DFT results

With mBEEF, we obtain for the (11-20) surface of SrCa2N2 in P-3m1 (9.8 Å film) an EA of 2.14 eV.